amorphous In-Ga-Zn oxide (In:Ga:Zn = 3:1:1), Zn atom (neighbours O at 1.93, 1.96, 2.00 and 2.09 Å; nearest metal In at 2.90 Å; 2.22 Å from the defect) at an O vacancy (charge +2; the missing O was bonded to 2 In and 2 Zn; nearest metals Zn at 2.2 Å, Zn at 2.7 Å, In at 2.9 Å, Ga at 3.1 Å and Ga at 3.1 Å) by HSE06 ΔSCF on r2SCAN geometries (remark: not checked against measurements; a learned potential made the glass; without the cell's charged background, about 0.2 eV higher per unit of positive charge) => ΔBE(Zn 2p) relative to the Zn mean in the defect-free film 0.53 eV